{"formula": "AlGaN₂", "sg": "Pmc2₁", "case": "-1% axial strain in the [010] direction", "xc": "PBEsol", "low-frequency dielectric constant": 9}